hybrid DFT (HSE06) gives interstitial O near the interface of Al2O3 on cation-terminated In0.5Ga0.5As(001) (9.0 Å into the In0.5Ga0.5As from interface 2, the lower cation-terminated (001) face of In0.5Ga0.5As against Al2O3, bonded to 1 As + 1 Ga at charge 0, bonded to 2 Ga + 2 In at charge -2) (remark: one site in one model; one charge is only metastable; its depth differs with its charge; this method missed its lab check) a transition level above valence band of In0.5Ga0.5As (0/-2) of 1.11 eV, a transition level below conduction band of In0.5Ga0.5As (0/-2) of -0.59 eV, a transition level above valence band of amorphous Al2O3 (0/-2) of 2.98 eV and a transition level below conduction band of amorphous Al2O3 (0/-2) of 2.45 eV.